Q: What does HSE06 ΔSCF on r²SCAN geometries give for the F–Mg complex (F_O–Mg_Al) in α-Al2O3 in #167 (charge 0, atom: Mg with 5 O at 1.93 to 2.07 Å and 1 F at 1.98 Å, part of the defect) (remark: such values missed their lab check, which had only other elements; the frozen core may make Mg's shifts 10 to 20% too large)?
A: The Mg 2p core-level binding energy shift relative to substitutional Mg on the Al site in charge state -1 is 0.85 eV.

Task: estimate the PBEsol ΔSCF on r²SCAN geometries result for N on O's site next to a vacancy of O in MgO in Fm-3m (charge +1, atom: Mg with 4 O at 1.98 to 2.13 Å and 1 N at 2.03 Å, 2.0 Å from the defect) (remark: such values missed their lab check, which had only other elements; the frozen core may make Mg's shifts 10 to 20% too large).
Answer: Mg 2p XPS chemical shift relative to the defect-free host -0.01 eV

Task: estimate the PBEsol ΔSCF on r²SCAN geometries result for C on Si's site next to Mg on Si's site in β-Si3N4 in P63/m (charge 0, atom: Mg with 4 N at 1.93 to 2.07 Å, part of the defect) (remark: such values missed their lab check, which had only other elements; the frozen core may make Mg's shifts 10 to 20% too large).
Answer: Mg 2p core-level binding energy shift relative to substitutional Mg on the Si site in charge state -2 1.85 eV

Q: What does PBEsol ΔSCF on r²SCAN geometries give for the Mg–O complex (Mg_Ga–O_N) in wurtzite GaN (charge 0, atom: Mg with 3 N at 2.01 to 2.03 Å and 1 O at 2.05 Å, part of the defect) (remark: such values missed their lab check, which had only other elements; the frozen core may make Mg's shifts 10 to 20% too large)?
A: The Mg 2p core-level binding energy shift relative to substitutional Mg on the Ga site in charge state -1 is 0.92 eV.

Task: estimate the HSE06 ΔSCF on r²SCAN geometries result for the Mg–C complex (Mg_Si–C_i) in 4H-SiC (4H polytype, charge 0, on the Si site with 4 C at 1.88 to 1.89 Å and the C site with 4 Si at 1.88 to 1.90 Å, atom: Mg with 5 C at 2.03 to 2.26 Å, part of the defect) (remark: such values missed their lab check, which had only other elements; the frozen core may make Mg's shifts 10 to 20% too large).
Answer: Mg 2p core-level binding energy shift relative to substitutional Mg on the Si site in charge state -2 1.41 eV

Q: What does r²SCAN ΔSCF give for the Mg–S complex (Mg_Si–S_O) in low quartz (SiO2) (charge -2, atom: Mg with 3 O at 1.86 to 1.89 Å and 1 S at 2.37 Å, part of the defect) (remark: such values missed their lab check, which had only other elements; the frozen core may make Mg's shifts 10 to 20% too large)?
A: The Mg 2p core-level binding energy shift relative to substitutional Mg on the Si site in charge state -2 is 0.32 eV, the initial-state contribution to the Mg 2p core-level shift relative to substitutional Mg on the Si site in charge state -2 is 0.53 eV and the final-state screening term in ΔEB(Mg 2p) relative to Mg_Si(q = -2) is -0.21 eV.

Task: estimate the HSE06 ΔSCF on r²SCAN geometries result for the Mg–vacancy complex (Mg_Ga–V_O) in β-Ga2O3 (charge +1, on the O site with 4 Ga at 1.87 to 2.08 Å and the Ga site with 6 O at 1.94 to 2.08 Å, atom: Mg with 5 O at 1.91 to 2.11 Å, part of the defect) (remark: such values missed their lab check, which had only other elements; the frozen core may make Mg's shifts 10 to 20% too large).
Answer: Mg 2p core-level binding energy shift relative to substitutional Mg on the Ga site in charge state -1 1.07 eV

Task: estimate the r²SCAN ΔSCF result for the Mg–O complex (Mg_Al–O_N) in wurtzite AlN (charge 0, atom: Mg with 3 N at 2.00 to 2.03 Å and 1 O at 2.08 Å, part of the defect) (remark: such values missed their lab check, which had only other elements; the frozen core may make Mg's shifts 10 to 20% too large).
Answer: Mg 2p core-level binding energy shift relative to substitutional Mg on the Al site in charge state -1 1.19 eV, initial-state contribution to the Mg 2p core-level shift relative to substitutional Mg on the Al site in charge state -1 1.10 eV and final-state screening term in ΔEB(Mg 2p) relative to Mg_Al(q = -1) 0.09 eV

Task: estimate the r²SCAN ΔSCF result for the F–Mg complex (F_O–Mg_Zn) in zincite (ZnO) (charge +1, atom: Mg with 3 O at 1.93 to 1.94 Å and 1 F at 1.97 Å, part of the defect) (remark: such values missed their lab check, which had only other elements; the frozen core may make Mg's shifts 10 to 20% too large).
Answer: Mg 2p core-level binding energy shift relative to substitutional Mg on the Zn site in charge state 0 0.97 eV, initial-state contribution to the Mg 2p core-level shift relative to substitutional Mg on the Zn site in charge state 0 0.88 eV and final-state screening term in ΔEB(Mg 2p) relative to Mg_Zn(q = 0) 0.09 eV